Simulation summary

When NiCu5 (Cmmm) (at 2.5 GPa) is calculated with DFT (LDA), the calculated band-gap energy is 0.00 eV.
We ran DFT (LDA) on cubic Al₃Pu (#221) (ε_biax = +4.5% in the (001) plane) and found that its net spin moment is 0.00 μB/atom.
When trigonal HgMg₅S₄Se₂ (#156) ((112̄0) biaxial strain, ε_∥ = -4.5%, ε_⊥ = 0) is calculated with DFT (r2SCAN), the directional harmonic mean hole mass ⟨1/m_h*⟩⁻¹ is 0.567 m₀, the 50th-percentile optical transition energy is 7.109 eV, the ΔE vs. the undeformed cell is 41.10 meV per atom and the mean in-plane stress (negative in compression) is -6.368 GPa.
We ran r2SCAN+D3(BJ) on monoclinic C₆H₉N₃S₂ (#4) and found that its a-axis length is 6.104 Å, its length of lattice vector b is 7.444 Å, its cell length c is 10.18 Å, its ρ is 1.344 g cm⁻³, its mean distance to the closest neighbouring atom is 1.177 Å and its lattice parameter β (conventional cell) is 91.18 °.
We ran TASK on LiSr2AuO4 (P4/mmm) and found that its effective mass of electrons is 1.46 m₀.
We ran DFT-PBEsol on Fe3PtNi2 (Cmmm) (+3.6% shear strain between [001] and [100]) and found that its net spin moment is 1.60 μB/atom.
When RbLiSe (P4/nmm) (+1.2% uniaxial strain along [100]) is calculated with PET-OMat-S+D3(BJ) (machine-learned potential), the mean atomic volume is 25.6 Å3/atom.
When trigonal VHfBr₆ (#162) (120° spiral magnetic order) is calculated with DFT (LDA), the largest local magnetic moment (spin contribution) is 2.281 μB and the E − E(FM start) is -49.65 meV per V atom.
We ran DFT-PBEsol on tetragonal CuMnTi₄ (#123) and found that its D(E) averaged from about 0.2 eV below to about 0.2 eV above E_F is 1.347 states/eV per atom.
When monoclinic Mn₂Ti₇ (#12) (ε_biax = +0.8% in the (001) plane) is calculated with vdW-DF-C09, the calculated band-gap energy is 0.00 eV.
We ran SCAN on tetragonal Ti₂Co₄GeAl (#123) and found that its net spin moment is 0.38 μB/atom.
When triclinic C₁₅H₁₀O₂ (#2) (P = 4.5 GPa) is calculated with HSE06+D3, the calculated band-gap energy is 2.14 eV.